Computed values

Task: estimate the r2SCAN+rVV10 result for a Ti atom (in C9H21O3Ti; bonded to 3 O, and to 2 O of the surface) of reacted Ti(OiPr)4 (split into C9H21O3Ti (on Mo and O) and C3H7O (on Mo)) on O-covered Mo(110) (0.50 ML, threefold sites, 2×1) (coverage = 0.55/nm2) (remark: other products may be lower).
Answer: Ti-O bond length (min) 1.77 angstrom, longest Ti–O bond length 1.98 angstrom, closest Ti–O contact distance to the surface 2.00 angstrom, Ti-O bond length to surface (max) 2.07 angstrom and height h above the top non-H atom of the adsorbate-free slab 1.5 angstrom

Task: estimate the r2SCAN+rVV10 result for a surface Ti atom (bonded to 6 O; 1.6 Å below the adsorbate-free surface's top heavy atom) beside intact adsorbed HfCl4 on (001)-oriented anatase TiO2 after surface hydroxylation (4.7 × 10¹⁴ terminal OH groups/cm²) (coverage = 0.78/nm2) (remark: the real surface's full reconstruction is left out).
Answer: Ti-O bond length (min) 1.87 angstrom and longest Ti–O bond length 2.15 angstrom